r2SCAN gives Sc32MnSb31 in Im-3m, #229 a calculated band gap of 0.00 eV. r2SCAN gives Cu2HgSnSe2S2 in C2, #5 a magnetic moment per atom of 0.00 μB per atom.